Simulation summary

rhombohedral Al₃CoO₆ (R3, No. 146) | r2SCAN+U | formation energy -2.83 eV atom⁻¹
KTaS5 (C2221) | r2SCAN+rVV10 | formation energy -0.86 eV atom⁻¹
tetragonal CaNaSi₄ (I4̄m2, No. 119) | DFT (r2SCAN) | formation energy -0.13 eV atom⁻¹
VRe5B3 (Fmm2) | DFT (r2SCAN) | formation energy -0.35 eV atom⁻¹
orthorhombic ZnO₂H₂ (Pmn2₁, No. 31) | r2SCAN+rVV10 | formation energy -1.27 eV atom⁻¹; vs measured: ZnO2H2 (phase not stated): formation enthalpy -642.2 kJ/mol, or -1.331 eV/atom (precipitate)
monoclinic Ir₂Sr₃O₉ (Cm, No. 8) | r2SCAN+rVV10 | formation energy -1.95 eV atom⁻¹
monoclinic PtOsNp (Cm, No. 8) | DFT (PBE) | formation energy -0.28 eV atom⁻¹
hexagonal Fe₃HfB₂ (P6/mmm, No. 191), nonmagnetic calculation | DFT (PBE) | formation energy -0.45 eV atom⁻¹
tetragonal RbOH·2H₂O (I4mm, No. 107) | r2SCAN+rVV10 | formation energy -1.25 eV atom⁻¹; vs measured: RbOH(H2O)2 (phase not stated): formation enthalpy -251.73 kcal/mol (single crystal, 298 K)
cubic FeCuF₆ (Pn3̄, No. 201) | r2SCAN+U | formation energy -2.16 eV atom⁻¹
tetragonal ReTi₄ (I4/m, No. 87) | DFT (PBE) | formation energy -0.19 eV atom⁻¹
monoclinic Sn₄Rh (P2₁/m, No. 11) | DFT (r2SCAN) | formation energy -0.16 eV atom⁻¹
Rh2PbBi (P-6m2) | DFT (r2SCAN) | formation energy -0.18 eV atom⁻¹
orthorhombic V₂TiO₄ (Imma, No. 74) | r2SCAN+U | formation energy -2.62 eV atom⁻¹
ScMoC2 (P63/mmc) | DFT (r2SCAN) | formation energy -0.31 eV atom⁻¹
tetragonal Nb₃TaO₅ (I4̄m2, No. 119) | DFT (r2SCAN) | formation energy -2.38 eV atom⁻¹